Calculated properties

Cu3GeS3Br [Pm, #6] (element: Cu, temperature: 600, vacancies: 0) was studied in PET-MAD, by classical dynamics (remark: an upper limit), where its log10 D*(Cu) at 600 K (value or upper limit, perfect crystal, universal-potential MD) equals -8.26 cm²/s. Cu8Sn2S9 [P1] (element: Cu, temperature: 600, vacancies: 0) was studied in PET-MAD, by classical dynamics, where its log10 D*(Cu) at 600 K (value or upper limit, perfect crystal, universal-potential MD) equals -5.80 cm²/s and its activation energy for Cu diffusion in the perfect crystal from MD with a universal potential equals 0.19 eV.